First-principles data

According to scalar-relativistic LDA, the isolated neutral Mn–Zr diatomic system (lowest electronic state found, head-on collision, by centre-of-mass energy) (remark: not checked against measurements) has a minimum interatomic separation R_min in a collision at 1 eV of 1.464 angstrom, a minimum interatomic separation R_min in a collision at 3 eV of 1.424 angstrom, a minimum interatomic separation R_min in a collision at 10 eV of 1.330 angstrom, a minimum interatomic separation R_min in a collision at 30 eV of 1.188 angstrom, a minimum interatomic separation R_min in a collision at 100 eV of 0.986 angstrom and a minimum interatomic separation R_min in a collision at 300 eV of 0.793 angstrom.